{"formula": "elpasolite-type K₂LiFeF₆", "case": "point defect V_K (q = 0), relative to the pure elements, supercell of 30 atoms", "xc": "r2SCAN+rVV10", "remark": "doubtful: it includes the strain energy of another functional's geometry", "formation enthalpy [eV]": 6.2}